DFT results

BLYP predicts that PbZnS2 (P-4m2, No. 115) has an orientationally averaged effective hole mass (harmonic average) of 0.670 mₑ, an elastic stiffness coefficient c11 of 56.07 GPa, an elastic stiffness coefficient c12 of 25.97 GPa, an elastic stiffness coefficient c13 of 38.29 GPa and an elastic stiffness coefficient c33 of 69.03 GPa.

WC gives ScAlN2 (P-4m2, No. 115) (+1.5% biaxial strain in the (100) plane) an orientationally averaged effective hole mass (harmonic average) of 1.863 mₑ.

rev-vdW-DF2 gives GaInN2 (I-42d, No. 122) (remark: doubtful: the gap is so narrow that the bands may be inverted) an orientationally averaged effective hole mass (harmonic average) of 0.089 mₑ.

PBE predicts that scandium tantalate (I-4m2, No. 119) has an orientationally averaged effective hole mass (harmonic average) of 1.805 mₑ.

PBE predicts that hexagonal Li3P (P63/mmc) has an orientationally averaged effective hole mass (harmonic average) of 0.658 mₑ.

PBEsol gives rock-salt barium telluride an orientationally averaged effective hole mass (harmonic average) of 0.353 mₑ, a shear modulus (VRH average) of 18.08 GPa, a modulus of elasticity (Hill average) of 45.71 GPa, an elastic stiffness coefficient c11 of 79.41 GPa and an elastic stiffness coefficient c12 of 8.72 GPa.

GLLB-SC gives wurtzite AlN (P63mc) (+1% biaxial strain in the (10-10) plane, other dimensions held) an orientationally averaged effective hole mass (harmonic average) of 0.732 mₑ.

MS2 predicts that AlBN2 (R3m, No. 160) (+1.5% biaxial strain in the (0001) plane) has an orientationally averaged effective hole mass (harmonic average) of 0.759 mₑ, a total energy per atom referenced to zero strain of 6.631 meV per atom and a mean biaxial stress (tension positive) of 8.785 GPa.